DFT results

crystal & space group & system & theory & result \\
\hline
adsorbed S atom (S_ad) on free-standing monolayer 1T-PtSe2 & - & - & r2SCAN+rVV10 & favoured charge state q for EF in the middle of the gap 0.00 e \\
C & Fd-3m & sulfur-sulfur pair (S_C–S_C), charge +1, spin 1/2, about C2h symmetry, nucleus: C with 4 C at 1.52 to 1.56 Å, 2.91 Å from the atom with the most spin, mean of 4 alike & r2SCAN on HSE06 geometries & local spin population from Voronoi analysis 0.004 electrons \\